- gas-phase dissociative ionization e⁻ + ScCl2(SMe) → ScCl(SMe) + Cl⁺ + 2 e⁻: ωB97M-V//ωB97X-D3(BJ) (remark: not checked against measurements) thermochemical threshold at 0 K 18.22 eV